Simulation summary

compound	system	functional	remark	result
clean Ge(001)-(2×1)	reaction N (adatom) + Ge (top layer) → N (top layer) + Ge (adatom) (an adatom's exchange into the top layer), 2.56 nm² cell	rev-vdW-DF2//r²SCAN+rVV10	not checked against measurements; its electronic state is in doubt; may be too high, as neighbouring dimers tilt alike at a saddle	highest minimum-to-saddle barrier 0.37 eV
H-terminated Ge(111) (one H per surface Ge atom)	etch step (*Ge)3Ge(NH2) + H2O(g) → (*Ge)2Ge(NH2)(OH) + *GeH (H2O breaking the Ge-Ge back bond), 1.25 nm² cell	r²SCAN+rVV10	this method missed its lab check on barriers	activation energy Ea with respect to the adsorbed reactant state 2.08 eV; E(TS) − E(separated reactants) 1.74 eV; energy barrier for the reverse reaction 1.01 eV
wurtzite ZnO(10-10) with a hydroxylated surface: terminal OH 3.0 nm⁻², bridging OH 3.0 nm⁻², H2O 3.0 nm⁻²	reaction O-H* + Hf(NMe2)4 → O-Hf(NMe2)3* + HNMe2 (first ligand exchange), 1.34 nm² cell	r²SCAN+rVV10	this method missed its lab check on barriers; a barrierless path may exist	energy barrier measured from the adsorbed state 0.00 eV; apparent activation energy (TS relative to the separated reactants) -1.64 eV; reverse barrier from the adsorbed products 0.14 eV
uncovered Ni(111) surface	reaction CoCp(CO)2 → Co(C5H5)(CO)* + CO* (dissociative adsorption), 0.83 nm² cell	r²SCAN+rVV10	this method missed its lab check on barriers	energy barrier measured from the adsorbed state 0.13 eV; apparent activation energy (TS relative to the separated reactants) -2.72 eV; activation energy for the back reaction 0.57 eV
amorphous Si2N2O with 1.7 NH2, 3.4 OH and 3.4 NH per nm²	etch step (*N)(*O)2Si(NH2) + H2O(g) → (*O)2Si(NH2)(OH) + *NH (H2O breaking the Si-N back bond), at the Si that starts bonded to O at 1.63, O at 1.64, N at 1.71 and N at 1.72 Å, whose 1.72 Å bond breaks, 1.18 nm² cell	rev-vdW-DF2//r²SCAN+rVV10	r2SCAN+rVV10 missed its lab check on barriers; a higher saddle may lie on the way; its edge-sharing tetrahedra may be unusually reactive; one patch of a glass that a learned potential made; one site of one small amorphous model; the surface is metastable, as it has a lower form	activation energy Ea with respect to the adsorbed reactant state 1.52 eV; E(TS) − E(separated reactants) 0.68 eV; energy barrier for the reverse reaction 0.61 eV
(2×1) Si(100) with F on every dimer atom, one each	etch step (*Si)2(*SiF)SiF + F(g) → (*Si)(*SiF)SiF2 + *Si• (F• breaking the Si-Si back bond), 1.18 nm² cell	r²SCAN+rVV10	this method missed its lab check on barriers; no saddle was found; semilocal DFT tends to lower or remove radicals' barriers; the path was followed in a higher electronic state	barrier height measured from the initial state of the reaction path 0.00 eV
clean (110) surface of GaSb	etch step *Ga + *SbH2 + HF(g) → *Ga-F + SbH3(g) (HF turning SbH2 into SbH3; once the site has reacted with 2 HF), 1.58 nm² cell	HSE06-D3(BJ)//r²SCAN+rVV10	not checked against measurements; a higher saddle may lie on the way; the reference surface relaxed to a lower form	energy barrier from the adsorbed state 1.06 eV; energy of the transition state relative to the isolated reactants 0.58 eV; reverse barrier from the adsorbed products 0.13 eV
hexagonal La2O3(0001) with no adsorbates	etch step Br2(g) → Br and Br, at the surface (Br2 breaking its Br-Br bond), 1.20 nm² cell	rev-vdW-DF2//r²SCAN+rVV10	not checked against measurements; a lower path may exist; no saddle was found	activation energy Ea with respect to the adsorbed reactant state 0.20 eV